With DFT (r2SCAN), we obtain for P on Si's site next to a vacancy of Si in alpha-quartz SiO2 (P3221) (net spin 1 μB at charge -2 and 0 μB at charge -3, in a metastable form at charge -3) (remark: one charge is never the lowest (negative U); an unsure charge correction; one vibration describes it poorly; such barriers missed their lab check, and real ones can be far lower) an electron capture barrier Eb (classical, CCD, initial charge state q = -2) of 0.01 eV, an Eb (Marcus), electron capture, q = -2 of 0.06 eV and a Marcus barrier for valence-band hole capture by the -3 charge state of 1.64 eV. With r2SCAN+rVV10, we obtain for Zn adatom at a close-packed Ni(100) step an adatom energy at the step bottom relative to the terrace of -0.318 eV. Calculations on a single Mn adatom on monolayer WSe₂ under 1.5% of biaxial tension with rev-vdW-DF2 (remark: the same calculation in r2SCAN+rVV10 missed its lab check on barriers; a closer site of lower spin may have been missed) yield an Ed (hopping, easiest direction) of 0.105 eV. With hybrid DFT (HSE06), we obtain for a silicon-on-zinc substitution next to hydrogen in an interstitial position (Si_Zn–Hᵢ) in ZnO (net magnetization 1 μB (q = +2), 0 μB (q = +1)) (remark: one charge is never the lowest (negative U); the pair isn't bound at some charges; such barriers missed their lab check, and real ones can be far lower) an electron capture barrier Eb (classical, CCD, initial charge state q = +2) of 0.02 eV, an Eb (Marcus), electron capture, q = +2 of 0.00 eV, a classical hole capture barrier at charge +1 from the configuration coordinate diagram of 0.02 eV and a Marcus barrier for valence-band hole capture by the +1 charge state of 0.01 eV. With DFT (r2SCAN), we obtain for an O vacancy holding one H (charge +1) in amorphous InGaO_x (In/Ga = 1/5) (remark: not checked against measurements; a learned potential made the glass; with the core hole its sign may differ; some sites aren't minima in HSE06; some sites include a lasting rearrangement of the glass) a 1σ spread of the initial-state O 1s core-level shift over 24 defect sites, each averaged over all O within 4 Å of the defect, referenced to the same atoms without the defect of 0.12 eV. With r2SCAN+rVV10, we obtain for the Ag(001)/w-AlN(0001)/Ag(001) capacitor in short circuit (8 cation planes thick, fcc Ag strained to fit the film, abrupt single-domain model, at the interface that the polarization points away from) (remark: not checked against measurements; the electrode is strained by up to 7.0%; an electrode reconstructed) an interlayer spacing between the last cation layer of the film and the first electrode layer of 2.66 Å, a buckling of the first electrode layer of 0.27 Å, a Bader charge per unit area of the electrode half nearer the interface of 2.67 e/nm², an average Bader charge of the film's outermost N atoms of -2.09 e and a signed distance from the film's outermost cation plane to its outermost nitrogen atom (outward positive) of 0.58 Å. Calculations on O vacancy decorated with 2 H atoms near the (001) interface of monoclinic HfO₂ on amorphous SiO₂ (d = 0.7 Å from interface 1 into m-HfO₂) with DFT (r2SCAN) (remark: one site in one model; this method missed its lab check) yield an O–H interatomic distance, q = +2 of 0.963 Å, a harmonic O-H stretch wavenumber, charge state +2 of 3796 cm^-1, an anharmonic O–H stretching frequency, charge state +2 of 3623 cm^-1, a harmonic O-D stretching-mode wavenumber in the +2 charge state of 2763 cm^-1 and a ν_anh(O-D), charge +2 of 2671 cm^-1. With DFT (r2SCAN), we obtain for Pd on Ge's site in rutile GeO2 (P42/mnm) (charge 0) a ⟨q_Bader⟩ over 6 O atoms at 2.0 Å from the defect centre of -1.13 e, a ⟨q_Bader⟩ over 2 Ge atoms at 2.9 Å from the defect centre of 2.59 e, a ⟨q_Bader⟩ over 4 O atoms at 3.3 Å from the defect centre of -1.29 e and a ⟨q_Bader⟩ over 3 Ge atoms at 3.4 Å from the defect centre of 2.58 e. With PBEsol ΔSCF on r2SCAN+rVV10 geometries, we obtain for a C atom (bonded to H and 2 O) of intact adsorbed HCOOH on HfO₂(001) (monoclinic, hydroxylated, bridging OH at 7.6 nm⁻²) (surface coverage 0.95 nm⁻²) (remark: not checked against measurements; at best metastable, as a reacted form is lower; less sure, as electrons probably drifted into a level that the hole pulls down) a C 1s CLS (ref. C bonded to H and 2 O in HCOOH gas) of -1.27 eV. Calculations on the reaction GeH4(g) + Cl* → GeH3* + HCl(g) (exchange with a surface group; the two bonds swap partners) at a surface Sn atom next to Ge on chlorine-terminated Ge(001)-2×1 surface (in-plane supercell area 2.56 nm²) with transition-state theory on rev-vdW-DF2//r2SCAN+rVV10 (remark: not checked against measurements) yield a lg(r/s⁻¹) per free surface site, gas → TS, 1 Torr, 300 °C of -7.6, a lg(r/s⁻¹) per free surface site, gas → TS, 1 Torr, 400 °C of -6.0 and a lg(r/s⁻¹) per free surface site, gas → TS, 1 Torr, 500 °C of -4.8. Calculations on an S vacancy with added O near the interface of amorphous Al2O3 on monolayer MoS2 (1.5 Å into the monolayer MoS2 from interface 1) with HSE06+D3(BJ) (remark: one site in one model) yield a net spin magnetic moment in charge state 0 of 0.00 μB, a d_min of the O atom (bond to Mo, q = 0) of 2.044 Å and a net atomic charge on the O atom from IAO population analysis, charge state 0 of -0.68 e. Calculations on an O atom (bonded to 1 Ga and 3 Zn; 3.81 Å from the defect) at interstitial H (charge -1; as a hydroxyl; nearest metals Ga at 2.5 Å, Zn at 2.6 Å, Zn at 2.8 Å, Zn at 2.8 Å and Ga at 3.1 Å) in amorphous GaZnO_x (Ga/Zn = 1/1) with LAK on r2SCAN geometries (remark: such values missed their lab check; a learned potential made the glass; metals trap two of the electrons; includes a lasting rearrangement of the glass) yield a C_Q (e²qQ/h) of ¹⁷O of 1.34 MHz. With DD-RSH-CAM + a hydrogenic model with r2SCAN's band mass, we obtain for a rhodium-on-indium substitution (Rh_In) in InN (remark: an unsure finite-size correction; less sure for a partly filled d or f shell; this method missed its lab check) a trap level Et − Ev (+1/+2) of 0.66 eV, a trap depth Ec − Et (+1/+2) of 0.02 eV, a trap level Et − Ev (0/+1) of 0.68 eV and a trap depth Ec − Et (0/+1) of 0.00 eV. With r2SCAN+rVV10, we obtain for a short-circuited Mo(110)/Hf₀.₅Zr₀.₅O₂(001)/Mo(110) capacitor with a polar Pca2_1 film (film of 8 cation layers, cation-ordered alloy, lattice-matched bcc Mo, sharp interfaces and one domain, cubic fluorite as the P = 0 reference, first metal plane of the top electrode made of Ta) (remark: not checked against measurements) an up-minus-down polarization difference in n-type SBH, averaged over both electrodes of -0.01 eV, an energy asymmetry between the polar states, E(Pup) − E(P_down) of 0.36 J/m2 and a top-electrode bias that makes the up and down polarization states degenerate, to first order of -0.33 V. Calculations on gallium at the Mo(110)//bcc Ta(110) coincidence interphase boundary (substitutional solute, most open Mo site, 0.63 nm² of interface per solute atom, 9:8 commensurate surface cells, in-plane rotation 19.5°, tantalum strained 1.1% and 1.1%) with DFT (r2SCAN) (remark: not checked against measurements; an idealized interface, with no sites tried inside the Ta; an atom of the conductor has entered the other material) yield a segregation energy relative to a substitutional site in bulk Mo (negative = favorable segregation) of -0.46 eV. Calculations on an O atom (bonded to 3 Ga; 2.23 Å from the defect) at an O vacancy holding one H (charge +1; as H on metal; the missing O was bonded to 3 Ga; nearest metals Ga at 1.9 Å, Ga at 2.0 Å, Ga at 2.3 Å, Ga at 3.4 Å and Ga at 3.4 Å) in amorphous GaZnO_x (Ga/Zn = 5/1) with HSE06 on r2SCAN geometries (remark: such values missed their lab check; a learned potential made the glass) yield a C_Q (e²qQ/h) of ¹⁷O of 5.22 MHz. Calculations on ZrO₂ (P2₁/c) (monoclinic baddeleyite phase, a < b < c, β = 99°, [001] tension, all other stress components relaxed) with DFT (r2SCAN) yield a true tensile stress at 1% strain of 1.90 GPa, a true tensile stress at 2.5% strain of 5.43 GPa, a true tensile stress at 3.8% strain of 8.49 GPa, a true tensile stress at 5% strain of 11.4 GPa, a true tensile stress at 6.2% strain of 13.8 GPa and a true tensile stress at 7.5% strain of 15.5 GPa. Calculations on a boron-on-carbon substitution next to a phosphorus-on-silicon substitution (B_C–P_Si) in β-SiC (3C polytype, charge +1, spin 1/2, about Cs symmetry, nucleus: C with 4 Si at 1.88 to 1.91 Å, 3.07 Å from the atom with the most spin, mean of 2 alike) with hybrid DFT (HSE06) (remark: probably depends on the cell's size) yield a ¹³C hyperfine A-tensor eigenvalue closest to zero of 7.46 MHz, an intermediate-magnitude principal value of the ¹³C hyperfine tensor of 7.55 MHz, an A(¹³C) principal value (largest in magnitude) of 35.3 MHz and a part of the ¹³C hyperfine constant a_iso due to core-electron spin polarization of -10.3 MHz. Calculations on a silicon-on-aluminum substitution next to the oxygen vacancy (Si_Al–V_O) in rhombohedral LaAlO₃ (global-minimum configuration found for each charge state) with DFT (r2SCAN) (remark: the pair may not be bound; not checked against measurements) yield a trap level Et − Ev (+1/+2) of 2.95 eV. With hybrid DFT (HSE06), we obtain for O interstitial near the interface between Al₂O₃ and Ga-terminated GaAs(001) (2.4 Å into the GaAs from interface 2, the lower cation-terminated (001) face of GaAs against Al2O3, bonded to 1 As + 1 Ga at charge 0, bonded to 4 Ga at charge -2) (remark: one site in one model; a metastable level; its depth differs with its charge; this method missed its lab check) a defect transition level (-1/-2) above EV of GaAs of 0.15 eV, a thermodynamic transition level (-1/-2), energy below the conduction band edge of GaAs of 1.10 eV, a thermodynamic charge-state transition energy (-1/-2) measured from the valence band top of amorphous Al₂O₃ of 2.92 eV and a (-1/-2) charge transition level below the CBM of amorphous Al₂O₃ of 2.51 eV. Calculations on a substrate-free Hf₀.₅Zr₀.₅O₂ film with a thickness of 6 cation layers, cut parallel to the (100) plane of the polar Pca21 crystal (polar along c, Hf and Zr alternating plane by plane, 1×2 supercell, clean, 2 Sm replacing Hf and 1 missing O per 51 Å² cell, dopants placed in the surface cation layer of the face that had the lower vacuum level prior to doping) with LDA on r2SCAN+rVV10 geometries (remark: the same calculation in r2SCAN+rVV10 missed its lab check; the doped film is only metastable; the doped film is only metastable with the dopants in the middle; includes a rearrangement of a face with the dopants in the middle) yield a segregation energy relative to the film midplane, with E_seg < 0 meaning segregation is favourable of -0.738 eV per Sm. Calculations on a single O vacancy in the near-interface region of an amorphous SiO₂/(010)-oriented β-Ga₂O₃ structure (0.4 Å from interface 1 in a-SiO₂, coordinated by 2 Ga and 1 Si) with hybrid DFT (HSE06) (remark: one site in one model; a metastable level; not converged with the cell's size; this method missed its lab check; includes rebonding) yield a vertical level above valence band of β-Ga2O3 (charge +1 to +2) of 1.38 eV, a Franck-Condon relaxation energy in charge state +2 after the vertical transition from +1 of 2.37 eV and a 1D configuration coordinate offset ΔQ, charge states +2/+1 of 6.4 amu^½ Å. Calculations on an iron-on-gallium substitution next to a zinc-on-gallium substitution (Fe_Ga–Zn_Ga) in β-Ga₂O₃ (C2/m) (charge +2, spin 3, on the Ga site with 4 O at a mean 1.84 Å and the Ga site with 6 O at a mean 2.00 Å, about C1 symmetry, nucleus: O with 2 Ga at 1.90 to 2.03 Å and 1 Zn at 1.98 Å, 3.63 Å from the atom with the most spin) with r2SCAN on HSE06 geometries (remark: the ground state is unsure; in a test radical the isotropic part was over 25% off the all-electron value) yield an isotropic hyperfine interaction with the oxygen-17 nucleus of -16.9 MHz and a ¹⁷O dipolar hyperfine coupling T (A∥ = a_iso + 2T) of -15.7 MHz. With RPBE on rescaled r2SCAN geometries, we obtain for decohesion at a (111) layer of tin atoms substituting for copper in Cu (Fm3̄m) (18.09 Sn atoms/nm² (1 per primitive in-plane cell), charge-neutral supercell, cleaved between atomic layers 2.06 Å apart) (remark: not checked against measurements) a change in work of separation per Sn solute atom vs. the undoped crystal, without surface relaxation of -0.50 eV, a σ_max of the rigid traction–separation curve (estimated at the r²SCAN peak position) of 6.30 GPa and a peak traction change Δσ_max/σ_max,0 relative to the pure crystal (estimated at the r²SCAN peak opening) of -63.6 %.